DFT results

At the r²SCAN+U+rVV10 level, triclinic NH4V3O7 (P-1, No. 2) shows an average Bader charge of N of -1.16 e, an average Bader charge of H of 0.50 e, an average Bader charge of V of 2.22 e and an average Bader charge of O of -1.07 e. According to r2SCAN meta-GGA, hexagonal Hf3Nb2Ge3 (P63/mcm, No. 193) has an average Bader charge of Hf of 1.24 e, an average Bader charge of Nb of 0.63 e and an average Bader charge of Ge of -1.67 e. According to r2SCAN meta-GGA, rhombohedral CaIrZnGe (R3m, No. 160) has an average Bader charge of Ca of 1.42 e, an average Bader charge of Ir of -1.43 e, an average Bader charge of Zn of 0.08 e and an average Bader charge of Ge of -0.07 e. According to r²SCAN+rVV10, monoclinic C8H20N6S2 (Cc, No. 9) has an average Bader charge of C of 0.48 e, an average Bader charge of H of 0.20 e, an average Bader charge of N of -1.24 e and an average Bader charge of S of -0.25 e.